Calculated properties

1. CB<sub>4</sub>Cl<sub>6</sub>O (space group R3m, rhombohedral), +4.5% shear strain between [0001] and [11-20]: rev-vdW-DF2 E(ε) − E(0) 0.534 meV per atom, shear stress τ 0.177 GPa
2. arsenic monosulfide (space group C2/c, monoclinic), at 4.5 GPa: HSE06+D3(BJ) calculated lowest direct bandgap 1.726 eV, reciprocal of the direction-averaged inverse hole effective mass 0.550 m0
3. UFeS3 (space group Cmcm), +2.4% uniaxial strain along [001]: DFT-LDA electronic DOS in a window of about ±0.2 eV centered on the Fermi energy 1.425 states/eV per atom, spin polarisation near the Fermi level 86.18 %, maximum spin magnetic moment on a single atom 1.582 Bohr magnetons, E(ε) − E(0) 3.521 meV per atom, σ<sub>uniaxial</sub> (tensile > 0) 2.913 GPa
4. LaPdPtGe2 (space group I-4m2): GGA-PBEsol electronic DOS in a window of about ±0.2 eV centered on the Fermi energy 0.622 states/eV per atom
5. Pb4ZnS2Se3 (space group R-3m): r²SCAN+SOC formation energy per atom -0.5 eV per atom
6. Ca<sub>2</sub>LaAg<sub>2</sub>In<sub>7</sub> (space group R-3m, rhombohedral): r²SCAN formation energy per atom -0.4 eV per atom
7. SrCaCu<sub>2</sub>As<sub>2</sub> (space group P-3m1, trigonal): rMS-RPBEl (remark: doubtful: it includes the strain energy of another functional's geometry) formation energy per atom -0.8 eV per atom
8. Si5Sn (space group Cmmm): GGA-PBEsol (remark: without LO-TO splitting) highest optical phonon frequency at Γ 338 cm-1
9. La<sub>2</sub>Rh<sub>4</sub>Si<sub>4</sub>ON (space group P4/mmm, tetragonal): HSE electronic DOS in a window of about ±0.4 eV centered on the Fermi energy 0.263 states/eV per atom
10. tin disulfide, 2D sheet: HSE06@PBE electron affinity χ 4.9 eV
11. Mn7Cr (space group I4/mmm): MACE-MPA-0 (machine-learned potential) formation energy per atom 0.0 eV per atom
12. V<sub>3</sub>Al<sub>2</sub>C<sub>2</sub>N<sub>3</sub> (space group R3m, rhombohedral), -3% biaxial strain in the (10-10) plane, other dimensions held: MACE-MPA-0 (machine-learned potential) E(ε) − E(0) 32.00 meV per atom, avg. in-plane stress (+ = tension) -21.09 GPa